r²SCAN+rVV10 gives bare Pt(111) following bromine adsorption, 3.7 × 10¹⁴ cm⁻² Br added (periodic surface cell, 0.80 nm² in area) (remark: from a provisional projection; r2SCAN+rVV10's magnetism here may be an artefact) a mean ICOHP of the intact back bonds to Pt before the modification (surface Pt bonded to 1 Br of the added atoms) of -1.08 eV and a mean ICOHP of the intact back bonds to Pt after the modification (surface Pt bonded to 1 Br of the added atoms) of -1.03 eV.